crystal, symmetry, method, result
monoclinic C12H16O3S, #4, r²SCAN+rVV10, electron density of states mass 13 m_e; effective density of conduction states at 300 K 1.1e+21 per cm³; distance to the next conduction band 0.00 eV; hole density of states mass 23 m_e; effective density of valence states at 300 K 2.7e+21 per cm³; distance to the next valence band 0.00 eV
ZnSiO3, Pbca, r2SCAN, electron density of states mass 0.43 m_e; effective density of conduction states at 300 K 7e+18 per cm³; distance to the next conduction band 0.43 eV; hole mass 5.7 m_e; hole density of states mass 7.3 m_e; effective density of valence states at 300 K 5e+20 per cm³
monoclinic SiO2, #12, r2SCAN, electron density of states mass 0.61 m_e; effective density of conduction states at 300 K 1.2e+19 per cm³; distance to the next conduction band 0.44 eV; hole mass 7.3 m_e; hole density of states mass 6.9 m_e; effective density of valence states at 300 K 4.5e+20 per cm³
trigonal potassium sodium technetium bromide KNaTcBr6, #163, r²SCAN+rVV10, electron density of states mass 9.5 m_e; effective density of conduction states at 300 K 7.4e+20 per cm³; distance to the next conduction band of its spin 0.00 eV; hole mass 13 m_e; hole density of states mass 13 m_e; effective density of valence states at 300 K 1.1e+21 per cm³
tetragonal strontium cerium tantalum nitride Sr2CeTa2N6, #139, r2SCAN, electron density of states mass 8.1 m_e; effective density of conduction states at 300 K 5.8e+20 per cm³; distance to the next conduction band 0.18 eV; hole mass 1.1 m_e; hole density of states mass 3.8 m_e; effective density of valence states at 300 K 1.8e+20 per cm³
KGaTe2, C2/c, r²SCAN+rVV10, electron density of states mass 0.53 m_e; effective density of conduction states at 300 K 9.6e+18 per cm³; distance to the next conduction band 0.00 eV; hole mass 1.4 m_e; hole density of states mass 2.6 m_e; effective density of valence states at 300 K 1e+20 per cm³
K4AgMg3F12, Im-3m, r2SCAN, electron density of states mass 7.5 m_e; effective density of conduction states at 300 K 5.2e+20 per cm³; distance to the next conduction band of its spin 4.83 eV; distance to the conduction bottom of the other spin 4.81 eV; hole mass 20 m_e; hole density of states mass 11 m_e
Mg2CdZnSe4, I-42m, r²SCAN+rVV10, electron density of states mass 0.17 m_e; effective density of conduction states at 300 K 1.8e+18 per cm³; distance to the next conduction band 1.27 eV; hole mass 0.97 m_e; hole density of states mass 2.5 m_e; effective density of valence states at 300 K 1e+20 per cm³
orthorhombic AgLi2PS4, #31, r2SCAN, electron density of states mass 3.0 m_e; effective density of conduction states at 300 K 1.3e+20 per cm³; distance to the next conduction band 0.00 eV; hole mass 2.7 m_e; hole density of states mass 4.8 m_e; effective density of valence states at 300 K 2.6e+20 per cm³
CaP3O9, C2221, r2SCAN, electron density of states mass 5.9 m_e; effective density of conduction states at 300 K 3.6e+20 per cm³; distance to the next conduction band of its spin 0.00 eV; hole mass 9.4 m_e; hole density of states mass 6.2 m_e; effective density of valence states at 300 K 3.9e+20 per cm³
monoclinic dysprosium molybdenum oxide Dy2MoO6, #15, r2SCAN, electron density of states mass 11 m_e; effective density of conduction states at 300 K 8.9e+20 per cm³; distance to the next conduction band 0.00 eV; hole mass 2.3 m_e; hole density of states mass 5.9 m_e; effective density of valence states at 300 K 3.6e+20 per cm³
Pb3O2(SO4), Cmcm, r²SCAN+rVV10, electron density of states mass 0.91 m_e; effective density of conduction states at 300 K 2.2e+19 per cm³; distance to the next conduction band 0.21 eV; hole mass 7.3 m_e; hole density of states mass 12 m_e; effective density of valence states at 300 K 1e+21 per cm³
monoclinic beryllium manganese protactinium oxide BeMnPaO5, #15, r²SCAN+U, electron density of states mass 3.2 m_e; effective density of conduction states at 300 K 1.4e+20 per cm³; distance to the next conduction band of its spin 0.21 eV; distance to the conduction bottom of the other spin 0.71 eV; hole mass 3.9 m_e; hole density of states mass 3.7 m_e
pre-perovskite PbTiO3, I4/m, r2SCAN, electron density of states mass 1.3 m_e; effective density of conduction states at 300 K 3.8e+19 per cm³; distance to the next conduction band 0.64 eV; hole mass 1.2 m_e; hole density of states mass 1.2 m_e; effective density of valence states at 300 K 3.5e+19 per cm³
Zr3TiS8, R-3m, r²SCAN+rVV10, electron density of states mass 0.76 m_e; effective density of conduction states at 300 K 1.7e+19 per cm³; distance to the next conduction band 0.06 eV; hole mass 0.83 m_e; hole density of states mass 3.0 m_e; effective density of valence states at 300 K 1.3e+20 per cm³
monoclinic rubidium strontium uranium selenide Rb2SrUSe4, #10, r²SCAN+rVV10, electron density of states mass 2.5 m_e; effective density of conduction states at 300 K 1e+20 per cm³; distance to the next conduction band of its spin 0.20 eV; distance to the conduction bottom of the other spin 0.97 eV; hole mass 2.2 m_e; hole density of states mass 2.3 m_e
monoclinic potassium yttrium copper bromide KYCuBr5, #15, r²SCAN+rVV10, electron density of states mass 1.0 m_e; effective density of conduction states at 300 K 2.5e+19 per cm³; distance to the next conduction band 0.26 eV; hole mass 6.7 m_e; hole density of states mass 8.2 m_e; effective density of valence states at 300 K 5.9e+20 per cm³
monoclinic potassium aluminum titanium oxide KAlTi2O6, #15, r2SCAN, electron density of states mass 7.0 m_e; effective density of conduction states at 300 K 4.6e+20 per cm³; distance to the next conduction band 0.36 eV; hole mass 4.0 m_e; hole density of states mass 7.5 m_e; effective density of valence states at 300 K 5.1e+20 per cm³
tetragonal barium copper mercury oxide Ba3Cu2HgO6, #123, r2SCAN, electron density of states mass 2.0 m_e; effective density of conduction states at 300 K 7.3e+19 per cm³; distance to the next conduction band of its spin 0.00 eV; hole mass 0.49 m_e; hole density of states mass 2.6 m_e; effective density of valence states at 300 K 1.1e+20 per cm³
orthorhombic rubidium palladium gold oxide Rb2PdAuO4, #38, r2SCAN, electron density of states mass 12 m_e; effective density of conduction states at 300 K 9.8e+20 per cm³; distance to the next conduction band of its spin 0.02 eV; distance to the conduction bottom of the other spin 1.68 eV; hole mass 1.5 m_e; hole density of states mass 2.5 m_e
IOCl, P21/c, r²SCAN+rVV10, electron density of states mass 1.2 m_e; effective density of conduction states at 300 K 3.4e+19 per cm³; distance to the next conduction band 0.01 eV; hole mass 2.6 m_e; hole density of states mass 7.6 m_e; effective density of valence states at 300 K 5.3e+20 per cm³
Ag3NbBr2Cl6, C2/m, r²SCAN+rVV10, electron density of states mass 5.8 m_e; effective density of conduction states at 300 K 3.5e+20 per cm³; distance to the next conduction band 0.00 eV; hole mass 1.0 m_e; hole density of states mass 2.6 m_e; effective density of valence states at 300 K 1e+20 per cm³
UBr2F, R3m, r²SCAN+rVV10, electron density of states mass 0.62 m_e; effective density of conduction states at 300 K 1.2e+19 per cm³; distance to the next conduction band of its spin 0.27 eV; distance to the conduction bottom of the other spin 0.71 eV; hole mass 29 m_e; hole density of states mass 16 m_e
monoclinic SnSe2O6, #14, r2SCAN, electron density of states mass 1.7 m_e; effective density of conduction states at 300 K 5.5e+19 per cm³; distance to the next conduction band 0.55 eV; hole mass 3.3 m_e; hole density of states mass 4.3 m_e; effective density of valence states at 300 K 2.3e+20 per cm³